compound	case	theory	shortest Nb-Mo distance from the solute [Å]	Bader charge of the Nb solute [e]	Voronoi volume of the Nb solute [Å³]
Nb solute at the Σ9(114)[1-10] STGB in bcc Mo	most stable site, one solute atom per 0.84 nm²	DFT-r2SCAN	2.70	0.90	19.7